Simulation summary

Formula; Space group; System; Theory; Remark; Result; measured
Mn2Ni3Si3; P21/m; -; r²SCAN; -; "maximum local moment m_max 3.46 Bohr magnetons; magnetic polarization J 0.74 T; Fermi-level spin polarization magnitude 13 %; lowest energy among non-FM spin configurations, referenced to FM 13 meV per magnetic atom"; -
K2 O6 Ru1 Ta1; Fm-3m; -; r²SCAN; -; net spin moment 0.00 Bohr magnetons per atom; -
Se2 Sn1 Zn1; Pna21; -; r2SCAN+rVV10; -; mean atomic volume 25.8 A^3/atom; -
C1 O7 Ta2; P1; -; r2SCAN+rVV10; -; "mass density 5.94 g/cm^3; formation energy with respect to competing phases 105 meV/atom; E_coh 6.94 eV atom⁻¹"; -
Ga1 O2 Sn1; R-3m; -; r²SCAN; -; "mass density 6.90 g/cm^3; formation energy with respect to competing phases 131 meV/atom; E_coh 4.47 eV atom⁻¹; electronic DOS g(E_F) 0.10 per eV per atom"; -
C30H10O2N10S12; P-1; -; HSE06+D3; -; calculated band gap 0.71 eV; -
Ge1 Ti1 V2; P42/mmc; -; r²SCAN; -; incompressibility 128 GPa; -
Au1 F6 Li2; P42/mnm; -; r²SCAN; -; "maximum local moment m_max 0.40 Bohr magnetons; magnetic polarization J 0.00 T; lowest energy among non-FM spin configurations, referenced to FM -28.4 meV per magnetic atom"; -
Al1 Co1 Fe7 Sn1; R3m; -; r²SCAN; -; incompressibility 151 GPa; -
chalcopyrite-ordered InGaAs2; -; -; r2SCAN+rVV10; -; incompressibility 67 GPa; -
Rb3K11(Se3)(PO4)4; P1; temperature: 300, doping: 20; r²SCAN; -; "inertial (conductivity) effective mass at room temperature with 10²⁰ electrons/cm³ 0.90 m0; n-type Fermi surface complexity factor N_v*K* at 10²⁰ cm⁻³ and 300 K 3.8; peak thermoelectric power factor (PF) for electrons at room temperature with a constant relaxation time of 10 fs 13.6 μW/(cm K²); (S²σ)_max for electron doping along the highest-PF axis (CRTA, τ = 10 fs, T = 300 K) 40.9 μW/(cm K²); n-type PF_best/PF_worst at room temperature and the optimal doping for the best axis 1000; hole conductivity effective mass m*_c (p = 10²⁰ cm⁻³, T = 300 K) 4.73 m0"; -
Be2 C1; P63/mmc; -; r2SCANh; -; "calculated minimum direct band gap 3.14 eV; mass density 2.39 g/cm^3"; Be2 C1 (Fm-3m): density = 2.42 g/cm³
Fe5 Gd1 Ti4 (001); P4/mmm; -; r²SCAN; -; surface energy γ 1.28 J m⁻²; -
As8 Fe1 Ni3 (120); P2/m; -; r²SCAN; -; work function 5.06 eV; -
Mg3 Sb2; I-42d; no spin; r2SCAN+rVV10; -; formation enthalpy -0.49 eV atom⁻¹; Mg3 Sb2 (P-3m1): formation enthalpy = -68 kcal/mol
CaAlC2; R-3m; -; r²SCAN; -; calculated band gap 1.39 eV; -
C1 Os1 Ta1; P3m1; -; r²SCAN; -; formation enthalpy 0.07 eV atom⁻¹; -
Cr2GeTe3; P-3; -; r2SCAN+rVV10; the magnetic order is undecided; "maximum local moment m_max 3.58 Bohr magnetons; magnetic polarization J 0.51 T; Fermi-level spin polarization magnitude 95 %; lowest energy among non-FM spin configurations, referenced to FM 0.0 meV per magnetic atom"; -
CuNiF8; C2/c; -; r²SCAN; -; mean atomic volume 11.2 A^3/atom; -
Ga1 Sn1 Te1; R-3m; start: HSE06; G0W0@HSE06 with spin-orbit coupling; -; "class margin from G₀W₀ quasiparticle energies 0.30 eV; E_inv (G0W0, negative for inverted bands) -0.34 eV; lasting inversion energy from one-shot GW 0.00 eV"; -
Bi1 Co1 Rh1; P63/mmc; double counting: fixed, bands: r2scan, kelvin: 600; r2SCAN+DMFT at 600 K with a fixed double counting, paramagnetic; -; "calculated paramagnetic-phase band gap from dynamical mean-field theory 0.0 eV; ratio of the DMFT effective mass to the band mass 1.46; γ per formula unit (DMFT) 10.4 mJ/(mol K²); largest long-lived local moment along one axis in paramagnetic DMFT 0.26 Bohr magnetons; largest equal-time local moment along one axis in DMFT 1.42 Bohr magnetons"; -
Cs4 Sn1 Te4; I-42m; -; HSE; -; calculated minimum direct band gap 2.52 eV; -
Mg3 N3 Y1; R3m; -; r²SCAN; -; formation enthalpy -1.14 eV atom⁻¹; -
Be1 O3 Zn2; C2/c; -; r²SCAN; -; mean atomic volume 10.5 A^3/atom; -